DFT results

Calculations on pyrophanite (MnTiO3) (space group R-3) with PBE+U yield a largest local spin magnetic moment μ_spin of 4.612 Bohr magnetons. In the lab, MnTiO3 (R-3) shows an ordered moment of 4.6 μB (for Mn, neutron diffraction).
Calculations on Ti3VO8 (space group Cmmm) ((001)-plane biaxial strain: +2.4%) with WC yield a net spin moment of 0.08 μ_B/atom.